Calculated properties

[HSE06] wurtzite AlN, Be_Al-S_N associate, charge +1, spin 1/2, about Cs symmetry, nucleus: Al with 4 N at 1.89 to 1.90 Å, 1.9 Å from the atom with the most spin (remark: the isotropic part lacks core polarization): ²⁷Al Fermi contact coupling A_iso = -27.0 MHz, ²⁷Al dipolar hyperfine coupling b (A_∥ = a_iso + 2b) = 0.83 MHz
[HSE06] sapphire (Al2O3), Ga_Al-Si_Al associate, charge 0, spin 1/2, about C3 symmetry, nucleus: Al with 6 O at 1.83 to 2.00 Å, 3.77 Å from the atom with the most spin, mean of 3 alike (remark: this charge is never the stable one; the isotropic part lacks core polarization): ²⁷Al Fermi contact coupling A_iso = 6.73 MHz, ²⁷Al dipolar hyperfine coupling b (A_∥ = a_iso + 2b) = 0.35 MHz